DFT results

tetragonal Li7BiSe2 (No. 139) was studied in r2SCAN meta-GGA, where its mean atomic volume equals 18.4 Å³ per atom.
orthorhombic HgTa2S4 (No. 25) was studied in r2SCAN+rVV10, where its mean atomic volume equals 21.8 Å³ per atom.